DFT (PBE) run on AuAg [R-3m, no. 166], neutral nitrogen interstitial, Ag-rich environment, 32 atoms per supercell (remark: doubtful) finished: ΔE_f = 3.88 eV
LAK run on C54-TiSi2, gallium at the silicon position, x_Ga = 25% finished: electronic DOS in a window of about ±0.4 eV centered on the Fermi energy = 0.470 states/eV per atom
DFT (PBE) run on Si3CGe2(100) surface [I-4m2, no. 119], slab thickness = 5.5 Å finished: vacuum work function = 4.93 eV
r²SCAN+D3(BJ)-ATM run on Sn4SSe7 [Pm], sheet, 1 layer (remark: doubtful) finished: conduction band minimum below the vacuum level = 5.25 eV
rVV10 run on ZrS3 [P2_1/m, no. 11], vanadium at the zirconium position, 25% V-doped, under +2% (001) epitaxial strain finished: total spin moment per cell = 1 μ_B, largest on-site spin moment = 1.062 μ_B
r2SCAN meta-GGA run on Nb2VSn [Ama2], (010) surface, 3.7 Å film finished: electronic DOS in a window of about ±0.2 eV centered on the Fermi energy = 0.959 states/eV per atom
DFT (PBE) run on B2AsSb [P3m1] finished: cell length a = 3.552 Å, lattice constant c = 5.880 Å, calculated density = 5.641 g/cm3, average nearest-neighbor distance = 2.137 Å, shortest interatomic distance = 2.090 Å
DFT (PBEsol) run on Cs3CdPb2F9 [P-3m1, no. 164] finished: electron effective mass m* = 0.67 m_0
r2SCAN meta-GGA run on wurtzite AlAs(11-20) surface, slab thickness = 10.0 Å finished: conduction band minimum below the vacuum level = 3.84 eV; vs observed: AlAs (F-43m): electron affinity = 3.5 eV (approximate value)
DFT (PBEsol) run on MnCoAs [Pmm2, no. 25] finished: average volume per atom = 12.4 Å³/atom
DFT (PBE) run on Ta2O5(010) surface [Cmmm, no. 65], slab thickness = 6.5 Å finished: valence band maximum below the vacuum level = 5.57 eV
PET-OMat-S (machine-learned potential) run on Cs2SnI6 [Fm-3m], (111) surface, 20.9 Å film finished: specific surface energy = 0.02 J m-2
r2SCAN meta-GGA run on WSiGe(010) surface [Pmmn, no. 59], slab thickness = 12.0 Å finished: electronic DOS in a window of about ±0.2 eV centered on the Fermi energy = 0.500 states/eV per atom
r²SCAN+rVV10 run on FeB-type HfSi(100) surface, slab thickness = 10.3 Å finished: theoretical band gap E_g = 0.00 eV
optB88-vdW run on ordered W0.5Mo0.5S2 [Pm, no. 6], atomically thin sheet, 1-layer slab finished: formation energy per atom = -0.98 eV per atom
GFN1-xTB (tight binding) run on InGaAl2P3As [Cm] finished: mixing energy relative to Ga2Al2P3As and In2Al2P3As in the Cm structure = -42.00 meV per atom